Simulation summary

* LaTaO₄ (P2/c, no. 13): r²SCAN second-order elastic constant C44 67.8 GPa, second-order elastic constant C55 65.8 GPa, second-order elastic constant C66 60.0 GPa, second-order elastic constant C15 17.0 GPa, second-order elastic constant C25 -12.1 GPa, second-order elastic constant C35 11.1 GPa
* Ni8As2P (C2/m): r²SCAN second-order elastic constant C46 7.8 GPa